Simulation summary

## hydroxylated α-cristobalite SiO2(101) (single silanols, 4.9 OH/nm²), C atom (in C2H6ClSi; bonded to 3 H and Si; one of 2 alike) of the adsorbed product of the step O-H* + SiMe3Cl → O-SiMe2Cl* + CH4, adsorbed at a surface density of 0.61 × 10¹⁴ per cm²
r2SCAN ΔSCF on r2SCAN+rVV10 geometries results
remark: not checked against measurements; the product may have lower forms
C 1s binding energy minus that of C bonded to 3 H and one Si in Si(CH3)3Cl gas: -0.12 eV
initial-state part of the C 1s shift (relative to C bonded to 3 H and Si in gaseous SiMe3Cl): 0.51 eV
final-state (screening) part of the C 1s shift (relative to C bonded to 3 H and Si in gaseous SiMe3Cl): -0.63 eV